DFT results

## C17H15CdNO6 (C2/c)
r2SCAN+rVV10 results
mean Bader basin volume (N): 12.7 Å³
mean Bader basin volume (H): 6.3 Å³
mean Bader basin volume (Cd): 14.8 Å³
mean Bader basin volume (C): 9.3 Å³
mean Bader basin volume (O): 15.4 Å³

## CuC10N2H8I2Cl2 (P-1)
r2SCAN+rVV10 results
mean Bader basin volume (N): 12.2 Å³
mean Bader basin volume (H): 5.6 Å³
mean Bader basin volume (Cu): 11.6 Å³
mean Bader basin volume (C): 10.6 Å³
mean Bader basin volume (I): 40.5 Å³
mean Bader basin volume (Cl): 30.5 Å³

## Bi2SnIn2 (C2/m)
r2SCAN+rVV10 results
mean Bader basin volume (In): 26.3 Å³
mean Bader basin volume (Sn): 28.7 Å³
mean Bader basin volume (Bi): 32.1 Å³

## Mn2FeAs2 (Ibam)
r²SCAN results
mean Bader basin volume (Mn): 12.7 Å³
mean Bader basin volume (Fe): 12.2 Å³
mean Bader basin volume (As): 23.8 Å³

## Au6Cu2Mn (C2/m)
r²SCAN results
mean Bader basin volume (Mn): 10.8 Å³
mean Bader basin volume (Cu): 11.7 Å³
mean Bader basin volume (Au): 18.4 Å³

## copper(I) selenide (P43212)
r²SCAN results
mean Bader basin volume (Cu): 13.5 Å³
mean Bader basin volume (Se): 22.0 Å³

## NdCrO3 (Pnma)
r2SCAN+U results
mean Bader basin volume (Nd): 15.6 Å³
mean Bader basin volume (Cr): 7.4 Å³
mean Bader basin volume (O): 11.6 Å³

## RuNiZr2 (P4/mmm)
r²SCAN results
mean Bader basin volume (Zr): 13.8 Å³
mean Bader basin volume (Ni): 18.1 Å³
mean Bader basin volume (Ru): 21.8 Å³

## InCu3S4 (I-42m)
r²SCAN results
mean Bader basin volume (Cu): 13.2 Å³
mean Bader basin volume (In): 18.2 Å³
mean Bader basin volume (S): 23.8 Å³

## Mn2O3F (Amm2)
r2SCAN+U results
mean Bader basin volume (Mn): 7.3 Å³
mean Bader basin volume (O): 12.0 Å³
mean Bader basin volume (F): 11.6 Å³

## BiSr2Ba2SbO (I4mm)
r2SCAN+rVV10 results
mean Bader basin volume (Ba): 31.0 Å³
mean Bader basin volume (Sr): 19.4 Å³
mean Bader basin volume (Bi): 58.0 Å³
mean Bader basin volume (Sb): 56.0 Å³
mean Bader basin volume (O): 17.8 Å³

## OsGd2B6 (Pbam)
r²SCAN results
mean Bader basin volume (Gd): 14.1 Å³
mean Bader basin volume (Os): 16.2 Å³
mean Bader basin volume (B): 9.0 Å³

## Pt3Pd12Cr (P4/mmm)
r²SCAN results
mean Bader basin volume (Cr): 10.5 Å³
mean Bader basin volume (Pd): 14.8 Å³
mean Bader basin volume (Pt): 16.9 Å³

## KLi3O2 (P21/c)
r²SCAN results
mean Bader basin volume (K): 19.8 Å³
mean Bader basin volume (Li): 3.0 Å³
mean Bader basin volume (O): 19.9 Å³

## C15H14O4 (P-1)
r2SCAN+rVV10 results
mean Bader basin volume (C): 10.0 Å³
mean Bader basin volume (H): 5.5 Å³
mean Bader basin volume (O): 17.9 Å³

## Cs5SiAs3 (Pnma)
r2SCAN+rVV10 results
mean Bader basin volume (Cs): 37.9 Å³
mean Bader basin volume (Si): 17.5 Å³
mean Bader basin volume (As): 44.5 Å³